DFT results

compound; symmetry; theory; volume [Å³ per atom]
CaFeP (calcium iron phosphide); #129; r²SCAN; 18